Relaxed structures from a DFT study of an O vacancy near the interface of amorphous HfO2 on monolayer MoS2

They can include metastable forms and reference structures, such as a clean host or a free molecule. Learned potentials proposed many of the starting structures, and made any amorphous part.

A periodic cell (H16Hf92Mo32O191S64, charge +1, net moment 1 μB), relaxed in HSE06+D3(BJ):
395
Lattice="12.6898 10.9897 0 -12.6898 10.9897 0 0 0 19.6023" pbc="T T T"
S -3.449 4.104 1.546
S -0.276 4.103 1.55
S -1.865 6.85 1.518
S -5.059 6.861 1.527
S 1.307 6.859 1.541
S 7.631 6.865 1.529
S -9.797 9.622 1.543
S -3.461 9.626 1.548
S -0.266 9.619 1.522
S -5.06 12.357 1.532
S 7.63 12.357 1.538
S -6.647 15.1 1.542
S -3.447 15.094 1.544
S -0.276 15.092 1.549
S 6.042 15.099 1.544
S -1.866 17.84 1.517
S 1.306 17.845 1.536
S -0.27 20.611 1.519
S 1.299 1.365 1.558
S 2.876 4.106 1.573
S 4.449 6.877 1.57
S -6.647 9.617 1.561
S 2.894 9.623 1.551
S 6.044 9.62 1.568
S 9.229 9.632 1.552
S -8.235 12.359 1.555
S -1.862 12.365 1.567
S 1.303 12.352 1.562
S 4.455 12.358 1.561
S 10.825 12.366 1.568
S 2.877 15.094 1.572
S 4.449 17.863 1.567
Mo -1.856 8.687 3.045
Mo -1.856 19.677 3.045
Mo -0.283 0.44 3.09
Mo -1.867 3.21 3.098
Mo 1.295 3.191 3.108
Mo -6.637 5.948 3.075
Mo -3.466 5.95 3.058
Mo -0.281 5.944 3.071
Mo 2.881 5.944 3.096
Mo 6.053 5.947 3.075
Mo -8.224 8.699 3.095
Mo -5.058 8.688 3.067
Mo 1.305 8.69 3.072
Mo 4.467 8.7 3.102
Mo 7.633 8.69 3.073
Mo -9.813 11.442 3.099
Mo -6.641 11.445 3.087
Mo -0.282 11.429 3.09
Mo 2.878 11.442 3.107
Mo 6.05 11.446 3.095
Mo -3.473 11.45 3.076
Mo 9.218 11.452 3.082
Mo -8.221 14.187 3.095
Mo -5.051 14.191 3.067
Mo -1.867 14.199 3.097
Mo 1.295 14.18 3.107
Mo 4.469 14.187 3.099
Mo 7.638 14.192 3.071
Mo -3.466 16.939 3.057
Mo -0.282 16.934 3.07
Mo 2.88 16.933 3.093
Mo 1.304 19.679 3.064
S 1.282 1.349 4.631
S -3.47 4.131 4.613
S -0.285 4.135 4.628
S 2.894 4.114 4.64
S -5.046 6.864 4.602
S -1.883 6.863 4.584
S 1.298 6.863 4.62
S 4.478 6.858 4.626
S 7.645 6.863 4.604
S -9.816 9.601 4.625
S -6.628 9.609 4.629
S -3.454 9.583 4.564
S -0.28 9.583 4.593
S 2.875 9.601 4.634
S 6.064 9.609 4.636
S 9.239 9.585 4.57
S 1.281 12.341 4.635
S -8.222 12.356 4.633
S -5.058 12.368 4.615
S -1.892 12.352 4.621
S 4.469 12.358 4.641
S 7.633 12.371 4.621
S 10.8 12.354 4.623
S -6.624 15.11 4.612
S -3.471 15.119 4.611
S -0.286 15.125 4.628
S 2.891 15.106 4.641
S 6.064 15.113 4.615
S -1.884 17.852 4.582
S 1.298 17.854 4.616
S 4.475 17.85 4.624
S -0.277 20.571 4.589
H -3.679 10.125 6.658
H 9.022 10.122 6.678
H -1.396 7.492 6.932
H -1.413 18.423 6.929
H -3.683 3.398 7.123
H -3.689 14.409 7.136
O 11.876 10.673 7.245
O -10.211 13.035 7.206
O 2.463 13.019 7.241
O -0.634 2.573 7.327
O -0.79 10.669 7.29
O -3.547 10.792 7.335
O -0.644 13.571 7.342
O -0.553 18.515 7.349
H 6.29 5.45 7.444
O -0.541 7.554 7.367
O 9.137 10.791 7.357
H 6.276 16.42 7.436
O -5.986 6.294 7.542
Hf -1.972 12.184 7.526
Hf 10.71 12.194 7.536
O 1.59 4.781 7.598
O 6.708 6.316 7.563
O 3.622 6.656 7.641
O 1.579 15.756 7.629
O 3.609 17.613 7.658
O -8.405 9.818 7.807
O -7.372 14.9 7.795
O 5.303 14.878 7.812
O -10.808 9.799 7.945
O 4.285 9.817 7.854
O -3.756 13.827 7.907
O 8.949 13.805 7.894
O 1.892 9.794 7.999
O -7.537 12.101 8.245
Hf 1.037 2.873 8.31
Hf 3.588 4.767 8.273
O -1.687 5.004 8.311
Hf -9.613 11.523 8.303
O 5.145 12.09 8.289
Hf 1.018 13.852 8.346
Hf 3.574 15.726 8.3
O -1.691 16.02 8.337
Hf -0.037 9.309 8.448
Hf 3.076 11.523 8.351
Hf -0.055 20.296 8.382
Hf 0.082 5.834 8.533
O -5.146 9.001 8.457
O 7.541 8.996 8.505
Hf -9.465 8.25 8.614
Hf 0.089 16.828 8.57
Hf 3.235 8.244 8.659
Hf -6.12 13.603 8.655
Hf 6.567 13.586 8.665
Hf -6.73 10.24 8.82
Hf 5.955 10.228 8.878
O 1.282 7.516 9.072
O 1.263 18.538 9.058
Hf -5.501 7.072 9.232
O -5.214 11.681 9.236
O 1.06 1.144 9.287
Hf 7.192 7.062 9.268
O 7.48 11.667 9.264
O 1.034 12.11 9.319
O -3.602 6.425 9.401
O -1.994 8.866 9.418
Hf -3.609 10.076 9.386
Hf 9.094 10.067 9.406
O -2.259 11.722 9.422
O 10.455 11.71 9.434
O -3.596 17.436 9.436
O -1.991 19.838 9.405
O -7.406 8.096 9.545
O 2.965 3.245 9.574
Hf -3.085 4.401 9.577
O 5.281 8.102 9.593
O 2.945 14.193 9.604
O -5.214 15.389 9.57
Hf -3.085 15.414 9.595
O 7.485 15.356 9.554
O 0.563 4.269 9.874
O 0.528 15.259 9.886
O 3.696 5.583 10.166
O 3.694 16.524 10.193
O -9.527 11.181 10.311
O 0.421 20.741 10.336
O -0.525 6.531 10.405
O 0.478 9.681 10.42
O 3.141 11.162 10.37
O -6.753 13.544 10.522
O 5.951 13.534 10.537
O -0.477 17.543 10.469
O -1.584 3.191 10.561
O -1.603 14.2 10.603
O 3.049 19.298 10.732
O 3.04 8.312 10.795
O -4.264 8.541 10.822
O -6.909 10.566 10.757
O 5.759 10.595 10.809
Hf -2.497 7.348 10.901
O 8.453 8.549 10.866
Hf -2.474 18.354 10.938
O -6.208 6.217 11.048
O -4.164 13.638 11.03
O 8.555 13.635 11.035
O 6.487 6.231 11.091
Hf 0.869 7.872 11.181
Hf -11.516 11.542 11.177
Hf 1.171 11.519 11.206
Hf 0.858 18.989 11.159
Hf -8.072 7.001 11.263
Hf 4.616 6.996 11.307
O -3.847 10.932 11.296
O 8.878 10.936 11.318
Hf -2.424 12.569 11.303
Hf 10.305 12.559 11.318
Hf 2.939 4.029 11.434
O -2.44 5.337 11.355
Hf -5.618 12.059 11.42
Hf 7.106 12.058 11.436
O -2.429 16.35 11.368
Hf 2.978 14.969 11.473
Hf -0.503 4.668 11.598
Hf -5.842 15.156 11.56
Hf 6.862 15.152 11.552
Hf -0.497 15.675 11.636
Hf -8.651 10.211 11.847
O 1.494 5.489 11.939
Hf 4.026 10.214 11.915
O 1.508 16.338 12.003
O 1.796 2.331 12.082
O -1.06 8.199 12.106
O -0.678 11.722 12.11
O 1.753 13.318 12.129
O -1.049 19.274 12.123
O -0.634 0.785 12.193
O 4.881 4.262 12.282
O 4.915 15.216 12.306
O -7.464 8.609 12.474
O 5.217 8.617 12.506
O -10.618 10.256 12.467
Hf -4.446 9.301 12.73
O 2.09 10.396 12.654
Hf 8.285 9.307 12.776
O -4.485 4.683 13.039
O -3.449 7.389 12.958
O 1.52 7.931 13.046
O -8.107 11.647 13.008
O -5.805 13.434 13.047
O -4.479 15.675 13.037
O -3.393 18.399 13.002
O 1.521 18.886 13.005
O 4.551 11.643 13.096
O 6.881 13.42 13.058
O 3.768 17.543 13.096
O 3.762 6.561 13.15
O -5.549 10.884 13.172
O 7.143 10.878 13.182
O -2.832 12.67 13.301
O 9.831 12.697 13.303
O -0.361 3.611 13.354
O -0.428 14.542 13.426
O -2.725 9.819 13.466
O 9.978 9.845 13.529
O -0.492 17.136 13.631
O 2.773 4.067 13.662
O -0.463 6.167 13.689
O 2.833 15.007 13.704
Hf 1.787 6.084 13.984
Hf -1.669 7.876 14.021
Hf -1.416 11.224 14.002
Hf 1.833 17.101 13.964
Hf 1.331 2.62 14.128
Hf 11.208 11.36 14.13
Hf 1.284 13.716 14.142
Hf -1.609 18.946 14.058
O -6.648 5.971 14.171
O 6.035 5.979 14.197
Hf -7.663 7.749 14.318
Hf 5.024 7.767 14.343
Hf -4.093 14.009 14.266
Hf 8.565 14.021 14.285
Hf 4.644 4.5 14.429
Hf -4.63 6.295 14.39
O -5.5 8.332 14.377
O 7.196 8.33 14.399
Hf 1.553 9.441 14.41
Hf -6.767 11.917 14.431
Hf 4.687 15.461 14.443
Hf -4.615 17.286 14.397
Hf 1.624 20.463 14.365
O -0.468 9.442 14.526
Hf 5.946 11.893 14.459
O -0.409 20.592 14.532
O -10.972 11.547 14.649
O 0.846 11.685 14.72
O -9.107 9.125 14.812
O 3.546 9.153 14.83
O -2.671 6.19 15.124
O -7.888 13.522 15.117
O -2.671 17.178 15.145
Hf -1.099 4.79 15.195
O 4.819 13.499 15.155
Hf -1.095 15.811 15.19
O -0.222 1.783 15.337
O 0.956 4.576 15.326
O 0.984 15.601 15.296
O 1.383 7.54 15.39
O 3.499 16.874 15.436
O 1.385 18.55 15.353
O -2.478 3.291 15.463
O -4.858 4.552 15.511
O 3.448 5.847 15.473
O -5.125 12.81 15.52
O -2.424 14.249 15.488
O -4.817 15.533 15.507
O 7.558 12.8 15.553
O -6.967 10.349 15.657
O 5.721 10.31 15.669
O -2.184 11.623 15.747
O -2.75 8.729 15.834
O 10.219 11.54 15.807
O 9.973 8.721 15.877
O 2.285 2.611 16.093
O 2.245 13.522 16.058
O -7.416 7.841 16.34
O 5.234 7.825 16.368
O -0.671 17.573 16.394
O -0.698 6.537 16.477
O -4.814 6.962 16.469
O 7.858 6.952 16.478
Hf -5.574 8.936 16.543
Hf 7.086 8.917 16.59
O -11.013 9.694 16.62
O 1.643 9.732 16.591
O -7.377 15.52 16.581
O 5.316 15.521 16.59
Hf -11.379 11.726 16.699
Hf -8.755 9.54 16.822
Hf 3.909 9.526 16.841
Hf 1.279 11.765 16.819
Hf -1.431 2.091 17.034
O -4.515 10.576 16.983
Hf -2.515 7.163 17.1
Hf -1.453 13.161 17.114
Hf -8.44 13.472 17.078
Hf 4.273 13.452 17.098
Hf -2.483 18.128 17.117
O -0.825 4.078 17.161
Hf 0.838 7.733 17.245
O 8.098 10.539 17.151
O -0.82 15.135 17.191
Hf 0.861 18.747 17.225
Hf 1.251 3.994 17.291
Hf -5.459 5.093 17.33
Hf -2.37 10.23 17.274
Hf 10.292 10.202 17.342
O -9.324 11.542 17.277
O 3.353 11.537 17.293
Hf 1.252 14.995 17.268
Hf -5.458 16.071 17.314
Hf 3.823 6.011 17.44
O 12.104 11.128 17.399
Hf 3.833 17.009 17.419
O -0.565 11.217 17.473
Hf -4.941 12.555 17.487
Hf 7.782 12.559 17.519
O 1.652 5.938 17.848
O 3.049 7.946 17.785
O 1.667 16.933 17.808
O 3.097 18.928 17.777
O -1.066 8.548 17.875
O -6.873 12.578 17.904
O 5.826 12.582 17.926
O -1.038 19.466 17.928
O 0.585 2.218 18
O 3.274 4.02 18.03
O 3.262 14.998 17.986
O -6.982 9.486 18.111
O 5.659 9.464 18.138
O 0.593 13.272 18.09
O -4.809 14.429 18.103
O 7.853 14.446 18.134
O -3.502 5.7 18.223
O -3.707 8.6 18.216
O -2.937 12.237 18.151
O 9.772 12.268 18.185
O -3.507 16.678 18.228
O 9.011 8.54 18.254
O -7.005 6.104 18.504
O 5.689 6.083 18.508
H 5.846 10.329 18.522
H -6.828 10.355 18.5
H -3.118 4.932 18.652
H -3.14 15.909 18.669
H 5.859 6.82 19.098
H -6.841 6.872 19.057
H 8.905 8.422 19.199
H -3.814 8.524 19.167
